First-principles data

At the PBEsol+U level, the (100) surface of BaNiO2 in Cmcm (8.4 Å film) (remark: doubtful: it includes the strain energy of another functional's geometry) shows a surface energy γ of 1.50 J/m2.
At the DFT-PBEsol level, the (10-10) facet of AlNiEr in P-62m, #189 (6.0 Å film) shows a surface energy γ of 1.49 J/m2.
According to r2SCAN+SOC, the (100) facet of OsSbTe in P2_1/c, #14 (12.1 Å film) (remark: doubtful: it includes the strain energy of another functional's geometry) has a surface energy γ of 1.09 J/m2.
According to SCAN, the (11-20) facet of SnPb2SeTe2 in P3m1, #156 (8.9 Å film) (remark: doubtful: it includes the strain energy of another functional's geometry) has a surface energy γ of 0.26 J/m2.
According to PET-OMat-S (machine-learned potential), the (010) surface of ScHf5C6 in C2/m (9.8 Å film) has a surface energy γ of 3.27 J/m2.
At the SevenNet-0 (machine-learned potential) level, the (11-20) facet of AlAuNiZr in P-3m1, #164 (10.6 Å film) shows a surface energy γ of 1.20 J/m2.
At the DFT-PBEsol level, the (001) facet of Au6Pd2Cr in C2/m, #12 (12.1 Å film) (remark: not the ground state) shows a surface energy γ of 1.39 J/m2.
At the DFT-r2SCAN level, the (100) facet of CoZr2Sc in Pnma, #62 (6.2 Å film) shows a surface energy γ of 1.84 J/m2.
According to DFT-r2SCAN, the (001) facet of SnAg4Se5 in I4/m, #87 (8.2 Å film) has a surface energy γ of 0.39 J/m2.
According to PET-OMat-S (machine-learned potential), the (11-20) facet of Al4RhIr2Ti in R-3m, #166 (6.4 Å film) (remark: not the ground state) has a surface energy γ of 1.49 J/m2.
At the DFT-PBEsol level, the (11-20) surface of Ta3NbC2N2 in P-6m2 (4.5 Å film) shows a surface energy γ of 3.16 J/m2.
At the r2SCAN+rVV10 level, the (111) facet of Rh6Ti2B in Fm-3m, #225 (13.5 Å film) shows a surface energy γ of 2.81 J/m2.
At the DFT-r2SCAN level, the (100) facet of Al5CuNi2Ti2 in P4/mbm, #127 (8.7 Å film) shows a surface energy γ of 2.07 J/m2.
According to DFT (LDA), the (11-20) facet of CoNbGe in P6_3mc, #186 (6.0 Å film) (remark: doubtful: it includes the strain energy of another functional's geometry) has a surface energy γ of 2.98 J/m2.
At the optB88-vdW level, the (010) facet of RhLaSi2 in P2_1/m, #11 (8.2 Å film) (remark: doubtful: it includes the strain energy of another functional's geometry) shows a surface energy γ of 1.28 J/m2.
According to DFT-r2SCAN, the (10-10) surface of Sr2Zn6Ga3 in P-62m (20.0 Å film) has a surface energy γ of 0.75 J/m2.
At the BEEF-vdW level, the (010) surface of Ir3B2 in Fdd2 (6.0 Å film) (remark: doubtful: it includes the strain energy of another functional's geometry) shows a surface energy γ of 2.64 J/m2.
At the DFT-PBEsol level, the (0001) facet of Zn2PdMg4 in R-3m, #166 (14.4 Å film) shows a surface energy γ of 0.81 J/m2.
At the HSEsol level, the (11-20) facet of In2AgNi2 in P3m1, #156 (6.4 Å film) (remark: doubtful: it includes the strain energy of another functional's geometry) shows a surface energy γ of 1.23 J/m2.
At the DFT-r2SCAN level, the (0001) facet of trinickel aluminide in P6_3/mmc, #194 (8.1 Å film) (remark: doubtful: it includes the strain energy of another functional's geometry) shows a surface energy γ of 2.11 J/m2.
At the DFT-HSE06 level, the (100) facet of stannite CdAg2GeSe4 (8.8 Å film) shows a surface energy γ of 0.54 J/m2.
According to DFT-PBEsol, the (100) surface of TaWO4 in Pmn21 (6.9 Å film) (remark: doubtful: the cell isn't fully relaxed) has a surface energy γ of 1.53 J/m2.
According to DFT-r2SCAN, the (11-20) surface of Na4CdAs2 in R-3m (7.7 Å film) has a surface energy γ of 0.41 J/m2.
At the DFT-HSE06 level, the (11-20) surface of BaRhPd2Ga4 in R-3m (8.5 Å film) (remark: doubtful: it includes the strain energy of another functional's geometry) shows a surface energy γ of 0.87 J/m2.
At the SevenNet-0 (machine-learned potential) level, the (110) surface of HfTi2Sb in Cmcm (7.6 Å film) shows a surface energy γ of 1.66 J/m2.
At the HSE03 level, the (100) surface of WCoNi2 in I4/mmm (5.2 Å film) (remark: doubtful: it includes the strain energy of another functional's geometry) shows a surface energy γ of 2.08 J/m2.
According to HSEsol+SOC, the (110) facet of mercury(II) sulfide in P4_2/mnm, #136 (12.7 Å film) (remark: doubtful: it includes the strain energy of another functional's geometry) has a surface energy γ of 0.24 J/m2.
At the DFT-r2SCAN level, the (100) facet of La7Sr in Immm, #71 (9.2 Å film) shows a surface energy γ of 0.75 J/m2.
According to TM, the (100) surface of TiAl3N4 in I4/mmm (8.2 Å film) (remark: doubtful: it includes the strain energy of another functional's geometry) has a surface energy γ of 1.64 J/m2.
At the DFT-HSE06 level, the (001) facet of Ru4YP2 in P4_2/mnm, #136 (5.6 Å film) (remark: doubtful: it includes the strain energy of another functional's geometry) shows a surface energy γ of 2.42 J/m2.
At the DFT-r2SCAN level, the (311) facet of Sn2Ir in Fm-3m, #225 (5.7 Å film) shows a surface energy γ of 1.19 J/m2.
According to PET-OMat-S+D3(BJ) (machine-learned potential), the (110) facet of CdBeO2 in I-42d, #122 (6.5 Å film) has a surface energy γ of 1.25 J/m2.